Computed values

Q: What does r²SCAN give for N on Si's site with added H near the interface of SiO2 on Si(001) (model 3) (0.8 Å into the amorphous SiO2 from interface 1) (remark: one site in one model; includes a wider rearrangement of the stack; its rebonding leaves an atom further out short of a bond; not checked against measurements)?
A: The energy released on trapping interstitial hydrogen from 8.3 Å inside the silicon (positive if bound, Fermi energy at the silicon valence band top) is 1.76 eV, the binding energy relative to interstitial H at a depth of 8.3 Å in the Si (positive if bound) with the Fermi level at Si midgap is 2.26 eV and the binding energy relative to interstitial H at a depth of 8.3 Å in the Si (positive if bound) with the Fermi level at the Si conduction band minimum is 2.09 eV.